DFT (PBEsol) run on quartz (silica) (space group P3₁21), Ga_{Si} center, 1 in every 9 substituted finished: net magnetic moment of the simulation cell (spin only) = 1 μ_B, max. atomic spin moment ms = 0.146 μ_B
DFT (PBE) run on LuTlPI, S_{I} center in a sheet, dopant: S, 25% (remark: doubtful) finished: net magnetic moment of the simulation cell (spin only) = 0.000 μ_B, max. atomic spin moment ms = 0.000 μ_B
PBE+D3(BJ) run on hexagonal tungsten sulfoselenide (space group P-6m2), vanadium-on-W substitution (next to 3 S and 3 Se), dopant: V, 25% (remark: doubtful: the moment doesn't fit the electron count, so bands are partly filled on this k-mesh) finished: net magnetic moment of the simulation cell (spin only) = 0.840 μ_B, max. atomic spin moment ms = 0.792 μ_B
PBE+D3 run on ilmenite-type MgSnO3 (space group R-3), Al substituting for Sn, 25% Al finished: net magnetic moment of the simulation cell (spin only) = 0.998 μ_B, max. atomic spin moment ms = 0.153 μ_B
vdW-DF-C09 run on orthorhombic lithium nickel vanadate (space group Cmcm), Cd_{Li} center, 1 in every 4 substituted finished: net magnetic moment of the simulation cell (spin only) = 7 μ_B, max. atomic spin moment ms = 1.438 μ_B
PBE+D3(BJ) run on hexagonal WMoS₄ (space group P-6m2), Sb_{Mo} center, -3% (0001) epitaxial strain, dopant fraction 1/4 (remark: doubtful: the moment doesn't fit the electron count, so bands are partly filled on this k-mesh) finished: net magnetic moment of the simulation cell (spin only) = 0.626 μ_B, max. atomic spin moment ms = 0.099 μ_B
AM05 run on cubic strontium titanate, neutral Ti_{Sr} center, calculated in a cell of 40 atoms finished: net magnetic moment of the simulation cell (spin only) = 1.968 μ_B, max. atomic spin moment ms = 1.440 μ_B
PBE+D3(BJ) run on trigonal In₃GaSe₄ (space group P3m1), Zn_{Ga} center, 1 in every 4 substituted (remark: doubtful: the moment doesn't fit the electron count, so bands are partly filled on this k-mesh) finished: net magnetic moment of the simulation cell (spin only) = 0.555 μ_B, max. atomic spin moment ms = 0.032 μ_B
DFT (PBE) run on NaNbO3 (space group R3c), Zn substituting for Na, 25% Zn (remark: doubtful) finished: net magnetic moment of the simulation cell (spin only) = 0.090 μ_B, max. atomic spin moment ms = 0.024 μ_B
DFT (PBE) run on trigonal titanium dioxide (space group P3₁21), F_{O} center, 1 in every 18 substituted finished: net magnetic moment of the simulation cell (spin only) = 0.926 μ_B, max. atomic spin moment ms = 0.161 μ_B
DFT (PBEsol) run on AlBNP (space group P3m1), neutral B-on-P antisite, under -1% of biaxial strain in the (0001) plane (on the ordered crystal's own axes), 36-atom cell (remark: doubtful) finished: net magnetic moment of the simulation cell (spin only) = 0.218 μ_B, max. atomic spin moment ms = 0.026 μ_B
DFT (PBEsol) run on orthorhombic Al₄TaNb₃O₁₆ (space group Immm), neutral Va_{Al} center (site 2 of 2), calculated in a cell of 24 atoms (remark: doubtful: the moment doesn't fit the electron count, so bands are partly filled on this k-mesh) finished: net magnetic moment of the simulation cell (spin only) = 2.656 μ_B, max. atomic spin moment ms = 0.356 μ_B
optB88-vdW run on InGaAs2 (space group P3m1), Pb substituting for Ga, 1 in 9 (remark: doubtful) finished: net magnetic moment of the simulation cell (spin only) = 0.277 μ_B, max. atomic spin moment ms = 0.042 μ_B
r2SCAN+rVV10 run on orthorhombic Cd₂GaTaP₄ (space group Pmm2), Si_{P} center (next to 2 Cd and 2 Ta), 1 in every 16 substituted finished: net magnetic moment of the simulation cell (spin only) = 1 μ_B, max. atomic spin moment ms = 0.141 μ_B
WC run on rhombohedral Na₄HgP₂ (space group R-3m), Sn_{P} center, 1 in every 8 substituted (remark: doubtful: the moment doesn't fit the electron count, so bands are partly filled on this k-mesh) finished: net magnetic moment of the simulation cell (spin only) = 0.778 μ_B, max. atomic spin moment ms = 0.119 μ_B
PBE+D3(BJ) run on SiGeO4 (space group Pnc2), Ga substituting for Ge, 1 in 4 finished: net magnetic moment of the simulation cell (spin only) = 0.941 μ_B, max. atomic spin moment ms = 0.090 μ_B